PBE0-D3(BJ)/SMD//B3LYP-D4 gives Si–O bond cleavage in Si(OH)2F-OSi(OH)3 (a cluster model of SiO2) by HF in aqueous solution (4 extra explicit H2O, [etchant] = 1 M, associative pathway) (remark: this method missed its lab check; the change with temperature is unreliable) a log10 of the Eyring rate per bond in s⁻¹ (80 °C, 1 mol/L of etchant) of 4.7. PBE0-D3(BJ)/SMD//B3LYP-D4 gives the aqueous cleavage of the Si-C bond of Si(OH)3-C6H5 (a cluster model of a low-k film, as made or after a plasma) by HF2⁻ (3 further explicit waters, etchant at 1 mol/L, associative path) (remark: this method missed its lab check; the change with temperature is unreliable) a log10 of the Eyring rate per bond in s⁻¹ (80 °C, 1 mol/L of etchant) of -6.8. PBE0-D3(BJ)/SMD//B3LYP-D4 predicts that the Si(SiH3)F2-H + ClO⁻ reaction (aqueous Si-H oxidation, cluster model of Si) (stepwise oxidative pathway, 1 M etchant, 3 added explicit waters) (remark: this method missed its lab check; the change with temperature is unreliable; only the oxidant's O transfer was searched, and its Cl transfer may be much faster) has a log10 of the Eyring rate per bond in s⁻¹ (80 °C, 1 mol/L of etchant) of 5.5. LC-ωPBE-D3(BJ)/SMD//B3LYP-D4 predicts that Si–H bond oxidation in SiH2(OH)-H by aqueous HO2⁻ (stepwise oxidative pathway, 1 M etchant, 3 added explicit waters) (remark: this method missed its lab check; the change with temperature is unreliable) has a log10 of the Eyring rate per bond in s⁻¹ (80 °C, 1 mol/L of etchant) of 0.2. LC-ωPBE-D3(BJ)/SMD//B3LYP-D4 predicts that the aqueous cleavage of the Ge-O bond of GeH2(SiH3)-OH (a cluster model of SiGe) by HF (3 further explicit waters, etchant at 1 mol/L, associative path) (remark: this method missed its lab check; the change with temperature is unreliable) has a log10 of the Eyring rate per bond in s⁻¹ (80 °C, 1 mol/L of etchant) of 2.6. DLPNO-CCSD(T)/CBS//B3LYP-D4 plus ωB97M-V/SMD solvation gives the oxidation by HO2⁻(aq) of the Si-C bond of the Si(OH)F2-CH3 cluster, a model of low-k organosilicate (stepwise oxidative pathway, 1 M etchant, 3 added explicit waters) (remark: this method missed its lab check; the change with temperature is unreliable) a log10 of the Eyring rate per bond in s⁻¹ (80 °C, 1 mol/L of etchant) of -1.6. DLPNO-CCSD(T)/CBS//B3LYP-D4 plus ωB97M-V/SMD solvation gives the Si-H bond cleavage of cluster SiH2(GeH3)-H (SiGe model) by acid hydrolysis, H3O⁺(aq) (3 extra explicit H2O, [etchant] = 1 M, direct route, no adduct) (remark: this method missed its lab check; the change with temperature is unreliable; probably too high, as the hydronium must stay beside the bond) a log10 of the Eyring rate per bond in s⁻¹ (80 °C, 1 mol/L of etchant) of -9.5 and a log10 of the Eyring rate per bond in s⁻¹ (160 °C, 1 mol/L of etchant) of -7.0. r2SCAN-D4/SMD//B3LYP-D4 gives Si(OSiH3)(OH)2–OSiH3 + H2O (aqueous Si–O cleavage, SiO2 cluster model) (etchant at 1 mol/L, no additional explicit waters, associative path) (remark: this method missed its lab check; the change with temperature is unreliable) a log10 of the Eyring rate per bond in s⁻¹ (80 °C, in pure water) of -7.8 and a log10 of the Eyring rate per bond in s⁻¹ (160 °C, in pure water) of -5.0. PBE0-D3(BJ)/SMD//B3LYP-D4 predicts that the wet chemical oxidation of the Si-Si bond in silicon (cluster model SiH2F-SiH3) by aqueous ClO⁻ (stepwise oxidative pathway, 1 M etchant, 3 added explicit waters) (remark: this method missed its lab check; the change with temperature is unreliable; rough, as its top isn't a saddle; only the oxidant's O transfer was searched, and its Cl transfer may be much faster) has a log10 of the Eyring rate per bond in s⁻¹ (80 °C, 1 mol/L of etchant) of 5.2. ωB97M-V/C-PCM//B3LYP-D4 gives the aqueous cleavage of the Ti-N bond of Ti(OH)3-NHTi(OH)3 (a cluster model of the oxidised surface of a nitride of Ti) by H2O2 (keeping its O-O bond) (3 further explicit waters, etchant at 1 mol/L, a path on which the metal first binds the new group) (remark: this method missed its lab check; the change with temperature is unreliable; the metal has fewer neighbors than in many solids, so may react far more easily than its film; the metal may hold too few waters; ωB97M-V's barriers on metals are below measured ones; forms with a further bridge, which can be much lower, were left out) a log10 of the Eyring rate per bond in s⁻¹ (80 °C, 1 mol/L of etchant) of 9.5. PBE0-D3(BJ)/SMD//B3LYP-D4 gives the aqueous oxidation of the Si-B bond of SiF3-BH3⁻ (a cluster model of boron-doped silicon) by peracetic acid (stepwise oxidative pathway, 1 M etchant, 3 added explicit waters) (remark: this method missed its lab check; the change with temperature is unreliable) a log10 of the Eyring rate per bond in s⁻¹ (80 °C, 1 mol/L of etchant) of -4.0. DLPNO-CCSD(T)/CBS//B3LYP-D4 plus ωB97M-V/SMD solvation gives the aqueous cleavage of the Si-N bond of Si(OH)3-NHSiH3 (a cluster model of silicon nitride) by water (no further explicit waters, etchant at 1 mol/L, direct path with no adduct) (remark: this method missed its lab check; the change with temperature is unreliable; ωB97M-V's Si-N barriers are far below those from measured etch rates) a log10 of the Eyring rate per bond in s⁻¹ (80 °C, in pure water) of -7.3 and a log10 of the Eyring rate per bond in s⁻¹ (160 °C, in pure water) of -4.3.